Calculated properties

When a neutral Br vacancy in SnClBr in Pnma (24-atom cell) is calculated with r2SCAN+rVV10, the mean outward relaxation of the nearest neighbours around the defect is -0.241 angstrom and the largest atomic shift in the host crystal is 0.253 angstrom.

When a neutral gallium antisite on the nitrogen site in scandium gallium nitride (Sc$_{3}$GaN) in Pm-3m, no. 221 (calculated in a cell of 35 atoms) is calculated with r2SCAN, the mean outward relaxation of the nearest neighbours around the defect is 0.186 angstrom and the largest atomic shift in the host crystal is 0.186 angstrom.

We ran r2SCAN on a neutral potassium antisite on the gold site in rubidium potassium gold phosphide (RbKAuP) in Amm2, no. 38 (calculated in a cell of 32 atoms) and found that its mean outward relaxation of the nearest neighbours around the defect is 0.452 angstrom and its largest atomic shift in the host crystal is 0.722 angstrom.

We ran r2SCAN on a neutral Sn vacancy (site 1 of 2) in GeSi3C3Sn in P3m1 (48-atom cell) and found that its mean outward relaxation of the nearest neighbours around the defect is 0.128 angstrom and its largest atomic shift in the host crystal is 0.531 angstrom.

We ran r2SCAN on a neutral Sr vacancy in SrMgAgAl2 in Imm2 (25-atom cell) and found that its mean outward relaxation of the nearest neighbours around the defect is -0.016 angstrom and its largest atomic shift in the host crystal is 0.146 angstrom.

We ran r2SCAN on a neutral vacancy on the iridium sublattice in sodium iridium sulfide (NaIrS$_{2}$) in P-3m1, no. 164 (calculated in a cell of 36 atoms) and found that its mean outward relaxation of the nearest neighbours around the defect is 0.219 angstrom and its largest atomic shift in the host crystal is 0.271 angstrom.

When a neutral vacancy on the silicon sublattice (site 3 of 7) in Ge$_{3}$Si$_{13}$ in P1, no. 1 (calculated in a cell of 32 atoms) is calculated with r2SCAN, the mean outward relaxation of the nearest neighbours around the defect is -0.517 angstrom and the largest atomic shift in the host crystal is 1.937 angstrom.

When a neutral vacancy on the rhodium sublattice (site 1 of 3) in Sr-Rh-Sn-Bi compound Sr$_{2}$Rh$_{4}$Sn$_{3}$Bi in P-4m2, no. 115 (calculated in a cell of 30 atoms) is calculated with r2SCAN, the mean outward relaxation of the nearest neighbours around the defect is -0.153 angstrom and the largest atomic shift in the host crystal is 0.173 angstrom.